K2HgTe in Fm-3m
functional: DFT-LDA
E_form: -0.76 eV/atom

Ti3B4 in Immm
functional: HSE06 hybrid DFT
remark: doubtful: it includes the strain energy of another functional's geometry
E_form: -1.04 eV/atom

GeSi6C in P3m1
functional: HSE06 hybrid DFT
E_form: 0.28 eV/atom

CaLiP in P6_3/mmc
functional: rMS-RPBEl
E_form: -1.02 eV/atom

PtAlO4 in Cmmm
functional: r2SCAN meta-GGA
E_form: -1.66 eV/atom

AlRhF6 in R-3
functional: DFT (PBEsol)
E_form: -2.50 eV/atom

Ti2CuIn in P4/mmm
functional: HSE06 hybrid DFT
E_form: -0.19 eV/atom

Hf4CO3 in Pm-3m
functional: DFT (PBEsol)
E_form: -1.94 eV/atom

Mg3Sc3Rh2 in P-62m
functional: HSE06 hybrid DFT
E_form: -0.59 eV/atom

InAlTe3 in C2/m
functional: BEEF-vdW
E_form: -0.30 eV/atom

ordered Ge0.5Si0.5O2 in P222_1
functional: AM05
remark: doubtful: it includes the strain energy of another functional's geometry
E_form: -2.19 eV/atom

ordered Mg0.25Cd0.5Zn0.25S in Pm
functional: DFT (PBEsol)
E_form: -0.88 eV/atom

TiPdGe in P-62m
functional: r2SCAN meta-GGA
E_form: -0.71 eV/atom

Zr4GaN2S in P-6m2
functional: SevenNet-0 (machine-learned potential)
E_form: -1.38 eV/atom

ordered Rb2Sr2As0.5P0.5Bi in I4mm
functional: DFT (PBEsol)
E_form: -0.71 eV/atom

Li2CaI4 in C2/m
functional: PET-OMat-S (machine-learned potential)
E_form: -1.50 eV/atom

Ga8P7As in P3m1
functional: rMS-RPBEl
remark: doubtful: it includes the strain energy of another functional's geometry
E_form: -0.38 eV/atom

Ti6PdIn in Pm-3
functional: vdW-DF
remark: doubtful: it includes the strain energy of another functional's geometry
E_form: -0.17 eV/atom

ordered Mg0.5Cd0.25Hg0.25Se in Pm
functional: SevenNet-0 (machine-learned potential)
E_form: -0.74 eV/atom

Y3Cu2PdIn3 in P-62m
functional: DFT (PBEsol)
E_form: -0.59 eV/atom

cubic double perovskite Sr2AlNbO6
functional: DFT (PBEsol)
E_form: -3.15 eV/atom

Mg2Sn4Bi3As in Cm
functional: DFT-LDA
remark: doubtful: it includes the strain energy of another functional's geometry
E_form: -0.06 eV/atom

Ba2Sc2P2O in I4/mmm
functional: DFT (PBEsol)
E_form: -1.75 eV/atom

Zr2SnS6 in C2/m
functional: DFT-LDA
E_form: -1.25 eV/atom

Ge3Si2C in I-4m2
functional: DFT-LDA
remark: doubtful: it includes the strain energy of another functional's geometry
E_form: 0.40 eV/atom

Sr2Cu3Sn in R-3m
functional: HSE06 hybrid DFT
E_form: -0.12 eV/atom

Mo2SiP in P4mm
functional: rVV10
E_form: -0.31 eV/atom

Ga3As2Sb in P6_3mc
functional: DFT (PBEsol)
E_form: -0.21 eV/atom

Sn4SSe2Te in Cmmm
functional: PET-OMat-S (machine-learned potential)
E_form: -0.39 eV/atom

HfSnPtS6 in P3m1
functional: r2SCAN meta-GGA
remark: doubtful: it includes the strain energy of another functional's geometry
E_form: -0.93 eV/atom

AgCu2Al in P-6m2
functional: mBEEF
E_form: -0.07 eV/atom

NbSi2C3 in I-4m2
functional: SevenNet-l3i5 (machine-learned potential)
E_form: -0.02 eV/atom